First-principles data

HSE06 hybrid DFT predicts that W on the Si site in amorphous O66.67Si33.33 (mean of the individual site values) (remark: this method missed its lab check; a learned potential made the glass; HSE06 spreads holes too much in silica) has a vertical level above valence band (charge 0 to +1) of 2.69 eV, a vertical level below conduction band (charge 0 to +1) of 4.80 eV, a vertical level above valence band (charge -1 to 0) of 4.45 eV and a vertical level below conduction band (charge -1 to 0) of 3.05 eV. HSE06 hybrid DFT gives Fe on Si's site in amorphous HfSiO4 (mean over sites) (remark: this method missed its lab check; a learned potential made the glass) a vertical level above valence band (charge -1 to -2) of 5.62 eV, a vertical level below conduction band (charge -1 to -2) of 0.32 eV, a vertical level above valence band (charge -2 to -1) of 2.63 eV, a vertical level below conduction band (charge -2 to -1) of 3.31 eV, a vertical level above valence band (charge -3 to -2) of 4.22 eV and a vertical level below conduction band (charge -3 to -2) of 1.74 eV. HSE06 hybrid DFT predicts that Ir on the Zr site in amorphous O66.67Zr33.33 (mean of the individual site values) (remark: this method missed its lab check; a learned potential made the glass) has a vertical level above valence band (charge +1 to 0) of 3.04 eV, a vertical level below conduction band (charge +1 to 0) of 2.17 eV, a vertical level above valence band (charge 0 to +1) of 0.85 eV, a vertical level below conduction band (charge 0 to +1) of 4.36 eV, a vertical level above valence band (charge 0 to -1) of 3.49 eV and a vertical level below conduction band (charge 0 to -1) of 1.72 eV. HSE06 hybrid DFT gives P on the O site in amorphous O62.5Al25Hf12.5 (mean of the individual site values) (remark: this method missed its lab check; a learned potential made the glass) a vertical level above valence band (charge 0 to +1) of 0.86 eV, a vertical level below conduction band (charge 0 to +1) of 4.87 eV, a vertical level above valence band (charge 0 to -1) of 4.02 eV, a vertical level below conduction band (charge 0 to -1) of 1.71 eV, a vertical level above valence band (charge -1 to 0) of 1.61 eV and a vertical level below conduction band (charge -1 to 0) of 4.12 eV.